When NH$_{3}$/Co(0001), clean surface (intact molecule, surface coverage 1.19 nm^-2) is calculated with r²SCAN+rVV10, the shortest bond from adsorbate N to surface Co is 2.09 Å and the largest change in N-H bond length on adsorption is 0.003 Å.